Calculated properties

According to DFT (PBE), Ge5O3(BO3)2Te4 (C2, monoclinic) has a ρ_calc of 2.36 g/cm^3, a formation energy with respect to competing phases of 63 meV/atom and an atomization energy per atom of 4.71 eV atom⁻¹. At the r2SCAN meta-GGA level, Ba2SrNb2O8 (P2_1/m, monoclinic) shows a calculated smallest direct gap of 5.13 eV.